First-principles data

At the r2SCAN+rVV10 level, K8I3Br4 (C2/m) shows an energy above hull of 42 meV/atom, a cohesive energy of 2.87 eV/atom, a density of 2.71 g/cm³ and a formation energy with spin-orbit coupling of -1.684 eV/atom.
At the DFT-r2SCAN level, Sc2IrSn (P4/mmm) shows a quadrupole coupling size (Ir) of 62.3 MHz and a highest NQR line (Ir) of 31.2 MHz.
According to r2SCAN+SOC, holes in Sn3As2Te2S4 (R-3m) (remark: The undoped crystal's own electrons and holes change the coefficient by 10 μV/K or more up to 10¹⁸ per cm³ at 300 K, up to 10¹⁹ at 600 K and up to 10²⁰ at 900 K, and the second set's often at heavier doping and lower temperature too. Those values hang on the gap, and on giving electrons and holes the same relaxation time. r2SCAN usually makes a gap too narrow. HSE06 gives these bands a gap of 0.18 eV) has a Seebeck coefficient at 300 K (doping 1e+21 per cm³) of 40 μV/K.
At the DFT-r2SCAN level, Sr2Au4In2Ga (I4/mmm) shows a field gradient Vzz (Au) of -22.3 ×10²¹ V/m², a field gradient's asymmetry (Au) of 0.37, a quadrupole coupling size (Au) of 295 MHz and a highest NQR line (Au) of 151 MHz.
According to DFT-r2SCAN, the 197Au Mössbauer effect in La2Pd3AuZn4 (P-4m2) has a quadrupole splitting (Au) of 0.75 mm/s, a field gradient Vzz (Au) of 7.04 ×10²¹ V/m² and a field gradient's asymmetry (Au) of 0.00.
According to r2SCAN+SOC, FeAlSi (I4mm) has an orbital moments (spins along c, Fe) of 0.014 μB and an orbital moments (spins along a, Fe) of 0.013 μB.
According to DFT-r2SCAN, the 197Au Mössbauer effect in CsKAuH3 (P6_3/mmc) has a quadrupole splitting (Au) of 10.07 mm/s, a field gradient Vzz (Au) of 95.0 ×10²¹ V/m² and a field gradient's asymmetry (Au) of 0.00.
At the DFT-r2SCAN level, filled skutterudite ThFe4P12 (at 300 K) shows a four phonon percent of heat carrying phonons scattering of 3.